First-principles data

Compound	Case	Theory	Remark	Ec − ε(2+/0) [eV]	ε(2+/0) − Ev [eV]
self-trapped-hole peroxide state (q = +2) in low-density amorphous InGaZnO4 (ρ = 4.75 g/cm³)	localized within a few Å of an O site at the valence band maximum, originally coordinated by one Zn (1.87 Å) and two In (2.08, 2.10 Å)	DFT (r2SCAN)	a learned potential made the glass; not checked against measurements, and a related check on crystals missed; one site in one model; the holes would rather be in the valence band	1.71	-0.11